Au2BaSi [P63/mmc], using the BaNi2Si cell parameters / HISS / DOS within ~0.2 eV of E_F: 0.337 states/eV per atom